## 1T-PdSe2 (space group P-3m1)
r2SCAN+rVV10 results
PDOS(EF) of palladium 4d orbitals per eV per atom of Pd: 0.31
PDOS(EF) of selenium 4p orbitals per eV per atom of Se: 0.39

## Hf2Ir2Sn (space group P4/mbm)
DFT (r2SCAN) results
PDOS(EF) of hafnium 5d orbitals per eV per atom of Hf: 0.16
PDOS(EF) of iridium 5d orbitals per eV per atom of Ir: 0.092
PDOS(EF) of tin 5s orbitals per eV per atom of Sn: 0.035
PDOS(EF) of tin 5p orbitals per eV per atom of Sn: 0.11

## Ti4Pd5 (space group P63/mcm)
DFT (r2SCAN) results
PDOS(EF) of titanium 3d orbitals per eV per atom of Ti: 1.28
PDOS(EF) of palladium 4d orbitals per eV per atom of Pd: 0.21

## CaLa2Ni (space group Cmcm)
DFT (r2SCAN) results
PDOS(EF) of calcium 3d orbitals per eV per atom of Ca: 0.53
PDOS(EF) of lanthanum 5d orbitals per eV per atom of La: 0.87
PDOS(EF) of lanthanum 4f orbitals per eV per atom of La: 0.084
PDOS(EF) of nickel 3d orbitals per eV per atom of Ni: 0.29

## HfCuSiAs (space group P4/nmm)
DFT (r2SCAN) results
PDOS(EF) of hafnium 5d orbitals per eV per atom of Hf: 0.26
PDOS(EF) of copper 3d orbitals per eV per atom of Cu: 0.037
PDOS(EF) of silicon 3p orbitals per eV per atom of Si: 0.14
PDOS(EF) of arsenic 4s orbitals per eV per atom of As: 0.004
PDOS(EF) of arsenic 4p orbitals per eV per atom of As: 0.095

## Nb10Ge7 (space group P-31m)
DFT (r2SCAN) results
PDOS(EF) of niobium 4d orbitals per eV per atom of Nb: 0.84
PDOS(EF) of germanium 4s orbitals per eV per atom of Ge: 0.011
PDOS(EF) of germanium 4p orbitals per eV per atom of Ge: 0.12

## C15 MgCu2
DFT (r2SCAN) results
PDOS(EF) of copper 3d orbitals per eV per atom of Cu: 0.10

## LaPd6Sb4 (space group P-6m2)
DFT (r2SCAN) results
PDOS(EF) of lanthanum 5d orbitals per eV per atom of La: 0.40
PDOS(EF) of lanthanum 4f orbitals per eV per atom of La: 0.10
PDOS(EF) of palladium 4d orbitals per eV per atom of Pd: 0.22
PDOS(EF) of antimony 5s orbitals per eV per atom of Sb: 0.066
PDOS(EF) of antimony 5p orbitals per eV per atom of Sb: 0.36